DFT results

We ran r2SCAN on MgB (space group R3̄m) and found that its ρ_calc is 2.31 g/cm3, its energy above the lowest-energy combination of other phases is 11 meV/atom, its cohesion energy is 4.08 eV/atom and its N(EF) is 0.22 per eV per atom. When BaCsI₃ (space group Pnma) is calculated with r²SCAN+rVV10, the ρ_calc is 4.48 g/cm3, the energy above the lowest-energy combination of other phases is 25 meV/atom and the cohesion energy is 3.44 eV/atom. When BaCsI3 (phase not stated) is measured, the density is 4.8 g/cm³ (single crystal, Eu-doped). When VTa₇Ag₄F₄₈ (space group P1) is calculated with r²SCAN+D4, the ρ_calc is 5.14 g/cm3 and the energy above the lowest-energy combination of other phases is 0 meV/atom. When RuTe₈S₇O₃₂ (space group P1) is calculated with r2SCAN, the ρ_calc is 4.17 g/cm3 and the cohesion energy is 3.86 eV/atom. When Ca2Sn (space group Pnma) is calculated with r2SCAN, the ρ_calc is 3.45 g/cm3 and the cohesion energy is 3.24 eV/atom. Experiment gives Ca2Sn (Pnma) a density of 3.47 g/cm³ (single crystal, 273 K). When Pb2TeO5 (space group C2/c) is calculated with r²SCAN+rVV10, the ρ_calc is 8.87 g/cm3, the energy above the lowest-energy combination of other phases is -31 meV/atom and the cohesion energy is 4.19 eV/atom. When it is measured, the density is 8.806 g/cm³ (ottoite, calculated from X-ray cell). When ZrCd7Zn8Sn16Sb32 (space group P-4) is calculated with r²SCAN+rVV10, the ρ_calc is 5.69 g/cm3, the energy above the lowest-energy combination of other phases is 46 meV/atom, the cohesion energy is 2.76 eV/atom and the N(EF) is 0.03 per eV per atom. When CoMn₁₅Ca₈Sb₁₆ (space group Cm) is calculated with r²SCANh, the ρ_calc is 4.91 g/cm3 and the energy above the lowest-energy combination of other phases is 13 meV/atom. We ran r2SCAN on NbIrZn (space group Pnma) and found that its ρ_calc is 12.49 g/cm3, its energy above the lowest-energy combination of other phases is 87 meV/atom, its cohesion energy is 5.40 eV/atom and its N(EF) is 0.51 per eV per atom. We ran r²SCAN+rVV10 on VFeTe₂ (space group P3m1) and found that its ρ_calc is 5.81 g/cm3, its energy above the lowest-energy combination of other phases is 205 meV/atom, its cohesion energy is 3.92 eV/atom and its N(EF) is 1.01 per eV per atom. We ran rev-vdW-DF2 on CdI2-type silicon(IV) sulfide and found that its ρ_calc is 2.80 g/cm3 and its energy above the lowest-energy combination of other phases is 59 meV/atom. Measurements on SiS2 (Ibam) find a density of 2020 kg/m³ (298 K). When Zn₃TeS₂ (space group Cmc2₁) is calculated with r²SCAN+rVV10, the ρ_calc is 4.89 g/cm3, the energy above the lowest-energy combination of other phases is 35 meV/atom and the cohesion energy is 3.08 eV/atom. When Pd3Bi (space group Pmma) is calculated with r²SCAN+rVV10, the ρ_calc is 12.90 g/cm3, the energy above the lowest-energy combination of other phases is -5 meV/atom, the cohesion energy is 4.23 eV/atom and the N(EF) is 0.43 per eV per atom. We ran r2SCAN on Gd2Si2O7 (space group Pnma) and found that its ρ_calc is 5.51 g/cm3, its energy above the lowest-energy combination of other phases is -22 meV/atom and its cohesion energy is 6.83 eV/atom. As measured, Gd2Si2O7 (phase not stated) has a density of 5.34 g/cm³. When CsCl-type CoHf is calculated with r2SCAN, the ρ_calc is 12.39 g/cm3, the cohesion energy is 5.96 eV/atom and the N(EF) is 0.378 per eV per atom. We ran r2SCAN on MgMoN2 (space group P63/mmc) and found that its ρ_calc is 6.15 g/cm3, its cohesion energy is 4.92 eV/atom and its N(EF) is 0.337 per eV per atom.